Calculated properties

At the BEEF-vdW level, triclinic Cu3As2O8 (space group No. 2) ([100] axis strained uniaxially by -2.25%) (remark: not the ground state) shows a density of states N(E) averaged over approximately EF ± 0.4 eV of 0.184 states/eV per atom, an electron spin polarization in an energy window around EF of 13.54 % and a maximum local spin moment of 0.622 μB. According to r²SCAN+rVV10, trigonal TaSn3Se8 (space group No. 164) (using the TaSn3S8 cell parameters) has a density of states N(E) averaged over approximately EF ± 0.4 eV of 0.174 states/eV per atom.